Computed values

tetragonal ScZrAuIn (P4mm, tetragonal) / r²SCAN / unscreened plasma frequency 4.10 eV / Fermi-surface rms average of v$_F$ 4.16 ×10⁵ m/s / product of resistivity and mean free path 13.7 ×10⁻¹⁶ Ω m² / minimum unscreened plasma frequency 3.95 eV / max. plasma freq. 4.38 eV / figure of merit ρλ along the optimal transport axis 13.6 ×10⁻¹⁶ Ω m²
hexagonal MgZr$_2$C (P6$_3$/mmc, hexagonal) / r²SCAN / unscreened plasma frequency 3.62 eV / Fermi-surface rms average of v$_F$ 3.66 ×10⁵ m/s / product of resistivity and mean free path 15.9 ×10⁻¹⁶ Ω m² / minimum unscreened plasma frequency 2.48 eV / max. plasma freq. 4.07 eV / figure of merit ρλ along the optimal transport axis 13.1 ×10⁻¹⁶ Ω m²
cubic La$_4$RuIn (F$\bar{4}$3m, cubic) / r²SCAN / unscreened plasma frequency 1.59 eV / Fermi-surface rms average of v$_F$ 2.07 ×10⁵ m/s / product of resistivity and mean free path 42.9 ×10⁻¹⁶ Ω m²
orthorhombic AgPdPt$_2$O$_6$ (Cmmm, orthorhombic) / r²SCAN / unscreened plasma frequency 1.89 eV / Fermi-surface rms average of v$_F$ 2.55 ×10⁵ m/s / product of resistivity and mean free path 36.9 ×10⁻¹⁶ Ω m² / minimum unscreened plasma frequency 1.72 eV / max. plasma freq. 2.20 eV / figure of merit ρλ along the optimal transport axis 28.1 ×10⁻¹⁶ Ω m²
tetragonal BaRu$_4$Si$_4$ (P4$_2$/n, tetragonal) / r²SCAN / unscreened plasma frequency 2.82 eV / Fermi-surface rms average of v$_F$ 3.33 ×10⁵ m/s / product of resistivity and mean free path 21.2 ×10⁻¹⁶ Ω m² / minimum unscreened plasma frequency 1.18 eV / max. plasma freq. 4.59 eV / figure of merit ρλ along the optimal transport axis 7.99 ×10⁻¹⁶ Ω m²
cubic LaMg$_2$Zn (F$\bar{4}$3m, cubic) / r²SCAN / unscreened plasma frequency 4.43 eV / Fermi-surface rms average of v$_F$ 6.36 ×10⁵ m/s / product of resistivity and mean free path 16.1 ×10⁻¹⁶ Ω m²
orthorhombic BaEu$_2$CoO$_5$ (Immm, orthorhombic) / r²SCAN+U / unscreened plasma frequency 0.79 eV / Fermi-surface rms average of v$_F$ 0.91 ×10⁵ m/s / product of resistivity and mean free path 91.0 ×10⁻¹⁶ Ω m² / minimum unscreened plasma frequency 0.55 eV / max. plasma freq. 1.01 eV / figure of merit ρλ along the optimal transport axis 70.4 ×10⁻¹⁶ Ω m²
hexagonal La$_5$Sn$_3$O (P6$_3$/mcm, hexagonal) / r²SCAN / unscreened plasma frequency 1.70 eV / Fermi-surface rms average of v$_F$ 2.66 ×10⁵ m/s / product of resistivity and mean free path 47.0 ×10⁻¹⁶ Ω m² / minimum unscreened plasma frequency 1.66 eV / max. plasma freq. 1.78 eV / figure of merit ρλ along the optimal transport axis 37.6 ×10⁻¹⁶ Ω m²